According to PBEsol, Pt9Fe2Mn in No. 123 (remark: not the ground state) has a density of states within about 0.4 eV of the Fermi energy of 0.957 states/eV per atom, a spin polarization ratio near the Fermi energy of -24.32 %, a modulus of rigidity (Hill average) of 100.1 GPa, a Young's modulus (Voigt–Reuss–Hill average) of 265.5 GPa, a second-order elastic constant C11 of 351.4 GPa and a second-order elastic constant C12 of 209.4 GPa.
At the PBEsol level, Al4BaO7 in No. 15 (+3.6% strain along [001], no Poisson relaxation) shows a σ (uniaxial, tension positive) of 6.628 GPa.
At the PBEsol level, Cu2Y3GdO8 in No. 38 (+1% uniaxial strain parallel to [010]) shows a net magnetization of 0.50 Bohr magnetons per atom.
According to rVV10, 2H-WS2 in P63/mmc (+2.4% shear strain between [1-100] and [0001]) has a strain energy of 0.473 meV atom⁻¹ and a shear stress of 0.332 GPa.
At the r2SCAN level, Pd2Co3Fe2 in No. 12 shows a density of states within about 0.2 eV of the Fermi energy of 0.815 states/eV per atom, a spin polarization ratio near the Fermi energy of -70.23 % and a maximum site-projected spin moment of 2.948 Bohr magnetons.
At the HSEsol level, RuMnBr6 in No. 12 shows a net magnetization of 0.87 Bohr magnetons per atom.
At the r2SCAN level, iron trihydride in No. 221 shows a cell volume per atom of 4.4 Å3/atom.
At the r2SCAN level, CdWSe4 in P2/c shows a density of states within about 0.4 eV of the Fermi energy of 0.253 states/eV per atom.
According to optB88-vdW, Sb2InSn in No. 123 (remark: doubtful: the k-mesh, or the interpolation on it, may be too coarse) has a density of states within about 0.2 eV of the Fermi energy of 0.632 states/eV per atom and a ⟨vF⟩ of 7.307 10⁵ m/s.
At the rev-vdW-DF2 level, Sr2TeI2 in No. 166 shows a harmonic mean of the directional hole effective masses of 0.611 m0, a modulus of rigidity (Hill average) of 9.12 GPa, a Young's modulus (Voigt–Reuss–Hill average) of 23.13 GPa, a second-order elastic constant C11 of 35.95 GPa and a second-order elastic constant C12 of 9.79 GPa.
At the MACE-MPA-0 (machine-learned potential) level, a two-dimensional (2D) nanosheet of tin disulfide shows a mean in-plane stiffness (2D Young's modulus) of 64.17 N/m.
At the HSE12 level, ZnCu4Zr in No. 216 shows a density of states within about 0.2 eV of the Fermi energy of 0.157 states/eV per atom, a modulus of rigidity (Hill average) of 60.84 GPa, a Young's modulus (Voigt–Reuss–Hill average) of 157.7 GPa, a second-order elastic constant C11 of 190.4 GPa, a second-order elastic constant C12 of 98.20 GPa and a second-order elastic constant C44 of 73.26 GPa.
According to r2SCAN, Co6Hf2C in No. 225 has a density of states within about 0.2 eV of the Fermi energy of 0.322 states/eV per atom, a spin polarization ratio near the Fermi energy of -74.24 %, a modulus of rigidity (Hill average) of 113.7 GPa, a Young's modulus (Voigt–Reuss–Hill average) of 292.9 GPa, a second-order elastic constant C11 of 351.2 GPa and a second-order elastic constant C12 of 170.2 GPa.
According to PET-MAD-S 1.6 (machine-learned potential), PdMg2H4 in No. 139 has an E_f of -0.20 eV per atom.
According to AK13, CdCu2GeSeS3 in No. 1 (P1 ordering, 50% unlike pairs) has a conduction-band effective mass of 0.25 m0.
According to r2SCAN, Pd4FeMn3 in No. 10 (under biaxial strain of +1% in the (001) plane, other dimensions fixed) has a theoretical energy band gap of 0.00 eV.
At the PET-MAD-S 1.6 (machine-learned potential) level, Sn3GeSe4 in No. 160 shows a bulk modulus K of 14 GPa.
At the rVV10 level, ReHfSe3Te in No. 6 shows a cell volume per atom of 24.1 Å3/atom.
At the PBEsol+D3(BJ) level, ZnCa2O3 in No. 164 shows an E_f of -2.71 eV per atom.
According to LDA, VCr2MgB4 in Pmmm (remark: doubtful: it includes the strain energy of another functional's geometry) has an E_f of -0.51 eV per atom.
At the BEEF-vdW level, MnBa2Se4 in No. 69 (-3% uniaxial strain parallel to [100]) (remark: not the ground state) shows a net magnetization of 0.00 Bohr magnetons per atom.
According to HSE06, CuFeCoSnGe in Pmma (spins up-down-up-down) has a net magnetization of 0.03 Bohr magnetons per atom.
According to r2SCAN+rVV10, MoNbSe4 in No. 160 (pressure: 1.5 GPa) has an a-axis lattice constant of 3.374 Å, a lattice parameter c of 37.63 Å, a density of 6.776 g cm⁻³, an average nearest-neighbor distance of 2.558 Å and a Se-site bond length averaged over the 3 nearest neighbours of 2.559 Å.
At the r2SCAN level, NiVY2O6 in No. 148 (remark: doubtful) shows a net magnetization of 0.10 Bohr magnetons per atom.
According to r2SCAN, LiNaK4B2P4 in No. 8 has a lowest photon energy hν with α ≥ 10 μm⁻¹ of 2.656 eV, an optical reflectance for 589 nm light of 20.34 %, a real part of the complex refractive index at 589 nm of 2.643, an Im(ñ) at 589 nm of 0.000, a real part of the complex refractive index at 193 nm of 1.721 and an Im(ñ) at 193 nm of 1.195.
At the r2SCAN level, cadmium hexafluorozirconate in No. 148 shows a cell volume per atom of 17.0 Å3/atom.
At the PBEsol level, α-boron oxide in No. 152 shows an E_f of -2.45 eV per atom. As measured, it has a formation enthalpy of -1272.8 kJ/mol (hexagonal, 298 K).
According to DD-RSH-CAM, H5NCl2 in No. 44 (+3.6% shear deformation between [010] and [001]) has a theoretical energy band gap of 9.14 eV.
At the HSE06 level, SrPbSn2O6 in P42/mcm shows a theoretical energy band gap of 2.99 eV.
According to PBEsol, RuScNaH6 in No. 216 has an E_f of -0.47 eV per atom.
According to HSE06, GaNiTa in No. 63 (ε_biax = -1% in the (010) plane) has a density of states within about 0.2 eV of the Fermi energy of 0.254 states/eV per atom.
According to HSE06, Rb4BeAsP in R3m has a theoretical energy band gap of 1.44 eV.